{"compound": "1T-TiSe₂", "space_group": "P3̄m1", "system": "sheet, 1L", "method": "DFT (PBE)", "E_vac − E_F [eV]": 5.25}
{"compound": "kesterite Cu₂ZnSnS₄", "system": "neutral S-on-Sn antisite defect, pure-element reservoirs, 32-atom supercell", "method": "DFT (PBEsol)", "ΔE_f [eV]": 2.91}
{"compound": "(110) chalcopyrite AgInSe₂ surface", "system": "t_film = 6.4 Å", "method": "r2SCAN+D3(BJ)-ATM", "VBM depth below vacuum [eV]": 5.89}
{"compound": "PbCdTe₂", "space_group": "R3̄m", "method": "PET-OMat-S (machine-learned potential)", "G_VRH [GPa]": 14.93, "VRH Young's modulus [GPa]": 39.90, "elastic tensor component C11 [GPa]": 58.89, "elastic tensor component C12 [GPa]": 30.92, "elastic tensor component C13 [GPa]": 31.53, "elastic tensor component C33 [GPa]": 60.10}